{"compound": "RuIrO4", "space_group": "Cmmm", "system": "N_O center (next to 2 Ir and 1 Ru), on 1 of 16 sublattice sites", "method": "r²SCAN+D3(BJ)-ATM", "energy of substitution [eV]": 2.16}
{"compound": "CdI2-type silicon(IV) sulfide", "space_group": "P-3m1", "system": "Au_Si center, on 1 of 9 sublattice sites", "method": "PET-MAD-S 1.6+D3(BJ) (machine-learned potential)", "energy of substitution [eV]": 2.81}
{"compound": "In4BiTe2", "space_group": "I41/amd", "system": "Cl_Te center, on 1 of 8 sublattice sites", "method": "PET-OMat-S (machine-learned potential)", "energy of substitution [eV]": -1.12}
{"compound": "La3YO6", "space_group": "R-3", "system": "P substituting for O (site 1 of 2), 1 in 24", "method": "GGA-PBEsol", "energy of substitution [eV]": 6.93}
{"compound": "Pd7Ag5", "space_group": "Pmm2", "system": "Li_Pd center (site 1 of 5), on 1 of 21 sublattice sites", "method": "HSE", "energy of substitution [eV]": -0.96}
{"compound": "Ca2Cu7Al3", "space_group": "P2/m", "system": "In_Al center (next to 2 Al and 6 Cu), on 1 of 6 sublattice sites", "method": "PET-OMat-S (machine-learned potential)", "energy of substitution [eV]": 0.45}
{"compound": "Ag2In2SSe3", "space_group": "C2", "system": "Cl_S center, on 1 of 4 sublattice sites", "method": "LDA", "remark": "doubtful: it includes the strain energy of another functional's geometry", "energy of substitution [eV]": 0.40}
{"compound": "ZrSnS3Se", "space_group": "Imm2", "system": "Pb_Sn center, on 1 of 4 sublattice sites", "method": "r²SCAN", "energy of substitution [eV]": 1.07}
{"compound": "rock-salt ZnO", "space_group": "Fm-3m", "system": "Pt substituting for Zn, 1 in 27", "method": "r²SCAN", "energy of substitution [eV]": 4.21}
{"compound": "Rh4CuZnGa2", "space_group": "P4/mmm", "system": "Pb_Ga center (site 2 of 2), on 1 of 8 sublattice sites", "method": "PET-OMAD-S (machine-learned potential)", "energy of substitution [eV]": 1.83}
{"compound": "Cd5Zn2Se7", "space_group": "Cm", "system": "As_Se center (site 1 of 7), on 1 of 21 sublattice sites", "method": "r²SCAN", "energy of substitution [eV]": 2.16}
{"compound": "Ta2NbW5", "space_group": "P-4m2", "system": "Ti_Nb center, on 1 of 4 sublattice sites", "method": "PET-OMat-S (machine-learned potential)", "energy of substitution [eV]": -0.04}
{"compound": "zirconium boride", "space_group": "P-3m1", "system": "Y_Zr center, on 1 of 18 sublattice sites", "method": "PET-OMAD-S (machine-learned potential)", "energy of substitution [eV]": 1.33}
{"compound": "Ge3Si2", "space_group": "Imm2", "system": "Sn substituting for Si (site 2 of 4), 1 in 20", "method": "PET-OMat-S (machine-learned potential)", "energy of substitution [eV]": 0.27}
{"compound": "Sc3FeSi3", "space_group": "C2/m", "system": "Ni_Fe center, on 1 of 6 sublattice sites", "method": "PET-OMat-S (machine-learned potential)", "energy of substitution [eV]": -0.42}
{"compound": "WZ indium monophosphide", "system": "Ru_In center, on 1 of 24 sublattice sites", "method": "r²SCAN", "energy of substitution [eV]": 1.91}